r²SCAN gives F-43m InP containing 7.3×10²⁰ cm⁻³ of Ge_P defects (3.7% of P sites) (without spin-orbit coupling, r2SCAN+rVV10 cell size and shape kept as before doping, periodically spaced neutral dopants) (remark: the same calculation in HSE06 missed its lab check) a theoretical change in the band gap (undoped host with as many holes in jellium) of 0.014 eV, a rise of the absorption edge (undoped host with as many holes in jellium) of 0.373 eV, an optical effective mass (undoped host with as many holes in jellium) of 0.520 m_e and a unscreened plasma energy (undoped host with as many holes in jellium) of 1.39 eV.
r²SCAN predicts that an extra La atom in organosilicate glass (SiCOH) with one methyl group to each Si (charge 0, mean over cells' lowest sites) (remark: this method missed its lab check; the glass is a bond-switching model) has a distance from La to its nearest atom of 2.18 Å.
HSE06-D3(BJ)//r²SCAN+rVV10 predicts that the reaction OH* + OctSH → C8H17S* + H2O (OctSH = 1-octanethiol) on a-SiO2 with a surface OH coverage of 4.1 per nm² (2.90 nm² periodic slab model) (remark: r2SCAN+rVV10 missed its lab check on barriers; one patch of a glass that a learned potential made; the slab has a lower form) has an activation barrier (from the adsorbed state) of 1.82 eV and a transition-state energy (relative to the separated reactants) of 0.64 eV.
transition-state theory on r²SCAN+rVV10 gives the etch step Cl2(g) → Cl (on 1 Hf and 1 O) + Cl (on 1 Hf) (Cl2 breaking its Cl-Cl bond) on bare amorphous HfO2 (1.19 nm² cell) (remark: not checked against measurements; one patch of a glass that a learned potential made) a log10 of the rate constant of crossing the barrier in s⁻¹ (from the adsorbed state, 25 °C) of 11.2, a log10 of the rate constant of crossing the barrier in s⁻¹ (from the adsorbed state, 250 °C) of 11.6 and a log10 of the rate constant of crossing the barrier in s⁻¹ (from the adsorbed state, 600 °C) of 11.8.